Within transition-state theory on r2SCAN+rVV10, the reaction Si-H + HCl → Si-Cl + H2 of one molecule with one Si-H bond in a-Si:H with 10 at.% H (H12Si108 model) (one selected 1.49 Å bond with a low TS, the attacked Si bonded to H at 1.49 Å and to Si at 2.34, 2.36 and 2.37 Å, the leaving H bonded to 1 Si) (remark: not checked against measurements; a learned potential made the glass; other bonds change too; some cells of the glass have a lower form; may be several orders of magnitude too high; the highest of 3 saddles; a higher saddle may lie on the way; no tunnelling or back reaction) is found to have a log10(r/s⁻¹) for the per-bond rate r at 25 °C and an equilibrium gas pressure of 1 bar of -7.9.
Within transition-state theory on r2SCAN+rVV10, the reaction Nb-O + NH3 → Nb-NH2 + H-O of one molecule with one Nb-O bond in amorphous Nb2O5 (at one 3.39 Å bond picked for a low transition state, with the attacked Nb bonded to 5 O, and the leaving O to 2 Nb at angles of 113° and 134° to the bond) (remark: not checked against measurements; a learned potential made the glass; other bonds change too; the search is unsure in glasses with a metal; the attacked bond doesn't fully break; counted from a lower form of the glass; no tunnelling or back reaction) is found to have a log10(r/s⁻¹) for the per-bond rate r at 400 °C and an equilibrium gas pressure of 1 bar of 5.3 and a log10(r/s⁻¹) for the per-bond rate r at 900 °C and an equilibrium gas pressure of 1 bar of 5.2.
Within transition-state theory on r2SCAN+rVV10, the reaction La-O + NH3 → La-NH2 + H-O of one molecule with one La-O bond in a-La2Si2O7 (one typical reaction site, bond length 2.43 Å, first shell of the attacked La: 8 O, of the leaving O: 1 Si and 2 La at 108° and 157° to the bond) (remark: not checked against measurements; a learned potential made the glass; other bonds change too; the search is unsure in glasses with a metal; includes a lasting rearrangement of the glass; a higher saddle may lie on the way; no tunnelling or back reaction) is found to have a log10(r/s⁻¹) for the per-bond rate r at 400 °C and an equilibrium gas pressure of 1 bar of -5.0 and a log10(r/s⁻¹) for the per-bond rate r at 900 °C and an equilibrium gas pressure of 1 bar of -0.8.
Within transition-state theory on r2SCAN+rVV10, the reaction Ca-O + NH3 → Ca-NH2 + H-O of one molecule with one Ca-O bond in a-CaMgSi2O6 (single typical site, bond length 2.41 Å, first shell of target Ca: 7 O, of leaving O: 1 Si and 3 Ca, angles to the bond at O: 98°, 101°, 161°) (remark: not checked against measurements; a learned potential made the glass; other bonds change too; may be several orders of magnitude too high; the search is unsure in glasses with a metal; the attacked bond doesn't fully break; includes a lasting rearrangement of the glass; no tunnelling or back reaction) is found to have a log10(r/s⁻¹) for the per-bond rate r at 25 °C and an equilibrium gas pressure of 1 bar of -19.1.